We ran GGA-PBEsol on the (100) C2UV surface [Pnma, No. 62] (d_slab = 8.3 Å) and found that its computed bandgap energy is 0.0 eV.
When the (110) Al4CoCu3 surface [P4/mmm, No. 123] (d_slab = 4.1 Å) is calculated with MACE-MPA-0 (machine-learned potential), the surface energy γ is 1.3 J m-2.